DFT results

otherwise H-covered Si(001)-2×1, reaction SnH2* → Sn* + H2(g) (elimination from an adsorbed fragment; the group's H leaves with one of its own H atoms) bridging the two atoms of one dimer (Si and Si), 2.36 nm² cell; r2SCAN+rVV10; zero-point correction to the reaction energy (to the separated products): -0.08 eV